DFT results

tetragonal BaCaSr4In2O2 (I4/mmm, No. 139), under +2.25% shear between [001] and [100] by optB88-vdW -> density of states within about 0.2 eV of the Fermi level 0.827 states/eV per atom
orthorhombic RuRh3 (Pmmm, No. 47) by vdW-DF2 -> density of states within about 0.2 eV of the Fermi level 1.456 states/eV per atom
tetragonal Ir2InGa (P4/mmm, No. 123) by hybrid DFT (HSE06) -> density of states within about 0.2 eV of the Fermi level 0.254 states/eV per atom, shear modulus (Hill average) 85.97 GPa, Young's modulus (Hill average) 228.4 GPa, elastic constant C11 376.7 GPa, elastic constant C12 114.6 GPa, elastic constant C13 179.9 GPa
SrPtSb-type BaPtAs by DFT (r2SCAN) -> density of states within about 0.2 eV of the Fermi level 0.649 states/eV per atom, mean Fermi velocity 4.496 10⁵ m/s